Simulation summary

Within PBE+D3(BJ), a 2D sheet of S2Sn (double layer, interlayer rotation 180°, S–S eclipsed across the interface) is found to have an ionisation energy of 6.74 eV.
Within r2SCAN+D3(BJ), a sheet of InGaSeTe (remark: doubtful) is found to have an ionisation energy of 5.15 eV.
A 2D sheet of Bi2SeTe2 (parallel-stacked bilayer, Te on top of Se) was studied in PBE+D3(BJ), where its ionisation energy equals 5.05 eV.
Within revPBE+D3, a sheet of SnSSe (remark: doubtful) is found to have an ionisation energy of 6.54 eV.